{"compound": "Hg5SeTe5Zn", "space_group": "P1, no. 1", "system": "bismuth-on-tellurium substitution (Bi(Te)) (site 4 of 5), 1 in every 15 substituted", "method": "r2SCAN", "substitution energy [eV]": 1.41}
{"compound": "Cd2Pb2S3Se", "space_group": "R-3m, no. 166", "method": "PBE0", "calculated widest gap in the density of states around EF [eV]": 1.776, "calculated energy of the lowest unoccupied state relative to the highest occupied state [eV]": 1.776}
{"compound": "Cu8Mg3Zn", "space_group": "Cm, no. 8", "system": "neutral copper vacancy (V(Cu)) (site 2 of 6), supercell size: 36 atoms, reference: pure elements", "method": "r2SCAN+D3(BJ)", "remark": "doubtful: it includes the strain energy of another functional's geometry", "formation energy [eV]": 1.35}
{"compound": "LaPt4Al3", "space_group": "R-3m", "system": "Sn substituting for Al (8-fold site), 1 in 21", "method": "SOGGA", "substitution energy [eV]": 2.04}
{"compound": "Pd3Te8V", "space_group": "C2/m, no. 12", "system": "bromine-on-tellurium substitution (Br(Te)) (site 1 of 3), 1 in every 24 substituted", "method": "r2SCAN", "remark": "not the ground state", "a-axis length [Å]": 11.04, "lattice constant b [Å]": 8.057, "unit-cell parameter c [Å]": 8.848, "⟨d⟩ from the doped site to its 3 NNs [Å]": 2.695, "atomic volume change ΔΩ/Ω0 [%]": -0.057}
{"compound": "Pt4S3Se3Te2", "space_group": "P1, no. 1", "method": "PBEsol", "DOS near EF (about ±0.4 eV) [states/eV per atom]": 0.314}
{"compound": "Ag2Br6NaSb", "space_group": "R3, no. 146", "system": "neutral silver vacancy (V(Ag)) (site 2 of 2), calculated in a cell of 30 atoms", "method": "LDA", "remark": "doubtful: the moment doesn't fit the electron count, so bands are partly filled on this k-mesh", "cell spin magnetic moment [Bohr magnetons]": 0.765, "highest spin magnetic moment among all atomic sites [Bohr magnetons]": 0.080}
{"compound": "CrN6Ti3Zr2", "space_group": "C2/m, no. 12", "system": "neutral titanium vacancy (V(Ti)) (site 1 of 2), calculated in a cell of 24 atoms", "method": "r2SCAN", "DOS near EF (about ±0.4 eV) [states/eV per atom]": 0.316, "spin polarization near the Fermi level [%]": -4.20, "cell spin magnetic moment [Bohr magnetons]": 4.431, "highest spin magnetic moment among all atomic sites [Bohr magnetons]": 2.486}
{"compound": "CoNi3Pt2", "space_group": "P3m1, no. 156", "system": "(11-20) surface, d_slab = 3.9 Å", "method": "PET-OMat-S (machine-learned potential)", "specific surface energy [J/m2]": 2.12}
{"compound": "HfMnSi2V", "space_group": "C2/m, no. 12", "method": "r2SCAN", "polycrystalline longitudinal sound velocity [km s⁻¹]": 5.986, "aggregate shear-wave velocity VS [km s⁻¹]": 3.471, "elastic Debye temperature θD [K]": 470.5}
{"compound": "hexagonal NNi3", "system": "manganese-on-nickel substitution (Mn(Ni)), 1 in every 18 substituted", "method": "r2SCAN", "a-axis length [Å]": 4.584, "unit-cell parameter c [Å]": 4.261, "⟨d⟩ from the doped site to its 2 NNs [Å]": 1.913, "atomic volume change ΔΩ/Ω0 [%]": 1.111}
{"compound": "Cs6TeSO8F2", "space_group": "F-43m", "method": "PBEsol", "remark": "doubtful: the cell and its end members may not have kept one structure", "ΔE_mix vs. P-43m Cs3TeO4F and P-43m Cs3SO4F [meV atom⁻¹]": 7.466}